Calculated properties

According to HSE06 hybrid DFT, Rb2ZnSiS4 (space group C2) has a heat of formation of -1.16 eV/atom.
At the DFT (PBE) level, Ca4Ni3C5 (space group C2/m) shows a heat of formation of -0.19 eV/atom.
According to HSE06 hybrid DFT, AgAuS2 (space group P42/mmc) has a heat of formation of -0.02 eV/atom.
According to r2SCAN+rVV10, Hg2TaF6 (space group P-1) (spin-restricted) has a heat of formation of -2.69 eV/atom.
At the r2SCAN meta-GGA level, ScFeP (space group Pnma) shows a heat of formation of -1.07 eV/atom.
At the r2SCAN meta-GGA level, CsHgIrF6 (space group Imma) shows a heat of formation of -1.93 eV/atom.
According to r2SCAN meta-GGA, Li2Cu5S5 (space group R3m) has a heat of formation of -0.55 eV/atom.
According to r2SCAN meta-GGA, HoZrN2 (space group R-3m) has a heat of formation of -2.01 eV/atom.
At the r2SCAN+U level, Na6NiCl8 (space group Fm-3m) shows a heat of formation of -1.87 eV/atom.
At the DFT (PBE) level, Ho3NbO7 (space group Cm) shows a heat of formation of -3.33 eV/atom.
At the r2SCAN+rVV10 level, Np4Se7S3 (space group Pm) shows a heat of formation of -1.48 eV/atom.
According to DFT (PBE), Sb3B3O6(BO3)2 (space group Cm) has a heat of formation of -1.94 eV/atom.
According to r2SCAN+U, SrGdMoO4 (space group Cmc21) has a heat of formation of -2.90 eV/atom.
According to DFT (PBE), LaFeO4 (space group Cmc21) has a heat of formation of -2.08 eV/atom.
At the r2SCAN meta-GGA level, Sr2LuSi6 (space group I41/amd) shows a heat of formation of -0.40 eV/atom.
According to r2SCAN+U, CsMnO2 (space group C2/c) has a heat of formation of -1.86 eV/atom.
According to r2SCAN+rVV10, K2UTe3 (space group C2/m) has a heat of formation of -1.23 eV/atom.
According to r2SCAN+rVV10, CdI2-type CoO2 (spin-restricted) has a heat of formation of -1.01 eV/atom.
According to DFT (PBE), Li2MgGeO4 (space group Pmn21) has a heat of formation of -2.17 eV/atom.
At the r2SCAN meta-GGA level, Sc5Ta4N6 (space group P-3m1) shows a heat of formation of -1.63 eV/atom.
At the HSE06 hybrid DFT level, NaH2(BH4) (space group Fdd2) shows a heat of formation of -0.23 eV/atom.
At the r2SCAN meta-GGA level, KSbO3 (space group Fd-3m) shows a heat of formation of -1.77 eV/atom.
At the r2SCAN+rVV10 level, RbGdTe4 (space group P4/nbm) shows a heat of formation of -1.11 eV/atom.
According to r2SCAN meta-GGA, CeRu2B2C (space group I4/mmm) has a heat of formation of -0.40 eV/atom.
According to r2SCAN meta-GGA, KLiFe2O4 (space group Pc) has a heat of formation of -1.83 eV/atom.
According to r2SCAN meta-GGA, Li2Mn2Fe7Ge9 (space group Cmmm) has a heat of formation of -0.10 eV/atom.
At the r2SCAN meta-GGA level, Sr2MnOsO6 (space group I-4) shows a heat of formation of -2.31 eV/atom.
According to r2SCAN+rVV10, Tl4BrCl3 (space group Im-3m) has a heat of formation of -1.14 eV/atom.
According to r2SCAN meta-GGA, Rb2KAu7 (space group P-3m1) has a heat of formation of -0.29 eV/atom.
At the r2SCAN meta-GGA level, VH2 (space group P63/mmc) shows a heat of formation of -0.18 eV/atom.
According to r2SCAN meta-GGA, K2AlF5·H2O (space group Cmcm) has a heat of formation of -2.85 eV/atom.
At the r2SCAN meta-GGA level, KCaCo4As4 (space group P4/mmm) shows a heat of formation of -0.46 eV/atom.